Q: What does ωB97M-V//ωB97X-D3(BJ) give for gaseous Rh(NH2)2 (name: diamidorhodium) (remark: a ground state's spin is unsure)?
A: The change in the anion's energy on relaxing from the neutral's geometry is -0.04 eV.

Q: What does ωB97M-V//ωB97X-D3(BJ) give for gaseous IrCp(OH2) (name: aqua(cyclopentadienyl)iridium) (remark: a ground state's spin is unsure; spin-contaminated)?
A: The change in the anion's energy on relaxing from the neutral's geometry (the anion is in loosely held pieces) is -0.45 eV.

Q: What does ωB97M-V//ωB97X-D3(BJ) give for gaseous FeBr(CO) (name: bromo(carbonyl)iron) (remark: spin-contaminated)?
A: The change in the anion's energy on relaxing from the neutral's geometry is -0.20 eV.

Task: estimate the ωB97M-V//ωB97X-D3(BJ) result for gaseous MnBr3 (name: manganese tribromide).
Answer: change in the anion's energy on relaxing from the neutral's geometry -0.59 eV

Task: estimate the ωB97M-V//ωB97X-D3(BJ) result for gaseous HfH2Cl (name: chlorodihydridohafnium) (remark: spin-contaminated).
Answer: change in the anion's energy on relaxing from the neutral's geometry -0.09 eV

Q: What does ωB97M-V//ωB97X-D3(BJ) give for gaseous TeCl(OiPr) (name: chloro(isopropoxo)tellurium)?
A: The change in the anion's energy on relaxing from the neutral's geometry is -1.43 eV.

Q: What does ωB97M-V//ωB97X-D3(BJ) give for gaseous Mo(OMe)3 (name: trimethoxomolybdenum)?
A: The change in the anion's energy on relaxing from the neutral's geometry is -0.10 eV.

Q: What does ωB97M-V//ωB97X-D3(BJ) give for gaseous Co(OH) (name: hydroxocobalt) (remark: spin-contaminated)?
A: The change in the anion's energy on relaxing from the neutral's geometry is -0.06 eV.